First-principles data

OsBaTeO6 (P312), point defect V_O×, 27 atoms per supercell; r2SCAN; net spin moment of the cell 4 μB; largest spin moment on one atom 1.823 μB
B-divanadium pentoxide, point defect Se_V, 1-in-8 replacement; PBEsol (remark: doubtful); net spin moment of the cell 0.325 μB; largest spin moment on one atom 0.035 μB
cubic yttrium sesquioxide, point defect Ba_Y (site 1 of 2), 1-in-16 replacement; vdW-DF-cx; net spin moment of the cell 0.998 μB; largest spin moment on one atom 0.074 μB
AgH3NBr (P21/m), Pb substituting for Ag, 1 in 8; revTPSS; net spin moment of the cell 1 μB; largest spin moment on one atom 0.257 μB
nickelous oxide (NiO) (Fm-3m), point defect H_O, 1-in-16 replacement; SOGGA (remark: not the ground state; doubtful: the moment doesn't fit the electron count, so bands are partly filled on this k-mesh); net spin moment of the cell 23.53 μB; largest spin moment on one atom 1.323 μB
W3Se2Te4 (P-6m2), point defect P_Te (site 1 of 2), 1-in-16 replacement; SOGGA11 (remark: doubtful); net spin moment of the cell 0.000 μB; largest spin moment on one atom 0.000 μB
MgTa2O6 (P42/mnm), Te substituting for Mg, 1 in 4; PBEsol (remark: doubtful: the moment doesn't fit the electron count, so bands are partly filled on this k-mesh); net spin moment of the cell 1.556 μB; largest spin moment on one atom 0.241 μB
In4Ca2O7N (P1), intermediate pair; PBEsol; net spin moment of the cell 2 μB; largest spin moment on one atom 0.653 μB; interaction energy of the pair (negative for attraction) -0.032 eV
barium arsenide (BaAs2) (Pc), point defect Pb_As (site 4 of 6), 1-in-24 replacement; r2SCAN; net spin moment of the cell 1 μB; largest spin moment on one atom 0.171 μB
chalcopyrite AgInS2 (I-42d), Sc substituting for Ag, 1 in 8; PBEsol (remark: doubtful); net spin moment of the cell 0.224 μB; largest spin moment on one atom 0.064 μB
tungsten molybdenum vanadium telluride (W2MoVTe8) (P3m1), point defect Bi_Te (site 3 of 8), 1-in-24 replacement; rVV10 (remark: doubtful: the moment doesn't fit the electron count, so bands are partly filled on this k-mesh); net spin moment of the cell 3.894 μB; largest spin moment on one atom 1.231 μB
potassium cadmium telluride (K6CdTe4) (P63mc), point defect V_K× (9-fold site), 44 atoms per supercell; r2SCAN (remark: doubtful: the moment doesn't fit the electron count, so bands are partly filled on this k-mesh); net spin moment of the cell 0.506 μB; largest spin moment on one atom 0.049 μB
MoWS2Se2 (P-6m2), vanadium substitutional on tungsten (next to 6 S), 1-in-6 replacement; r2SCAN+rVV10 (remark: doubtful); net spin moment of the cell 0.282 μB; largest spin moment on one atom 0.223 μB
MgGa2SnO6 (R3), neutral Mg vacancy, 40-atom cell; SCAN; net spin moment of the cell 2 μB; largest spin moment on one atom 0.336 μB
Ba2CN2BrI (Cm), point defect S_N (site 1 of 2), 1-in-8 replacement; mTASK; net spin moment of the cell 0.998 μB; largest spin moment on one atom 0.267 μB
3R-copper aluminum dioxide, point defect P_O, 1-in-14 replacement; PBEsol; net spin moment of the cell 1 μB; largest spin moment on one atom 0.217 μB